Calculated properties

r2SCAN meta-GGA gives the 14 non-hydroxyl O atoms (those within 4 Å of the defect) at interstitial H (charge -1; as a hydroxyl; nearest metals Ga at 2.5 Å, Ga at 2.6 Å, Zn at 2.6 Å, In at 2.7 Å and Ga at 2.8 Å) in amorphous InGaZnO₄ quenched at 270 K/ps (remark: not checked against measurements; a learned potential made the glass; it may ionize in a larger cell; metals trap two of the electrons, and in HSE06 such forms are almost never as stable as charge +1; includes a lasting rearrangement of the glass; without the cell's charged background, about 0.2 eV higher per unit of positive charge) a mean initial-state O 1s binding-energy shift (relative to the same atoms without the defect) of 0.05 eV.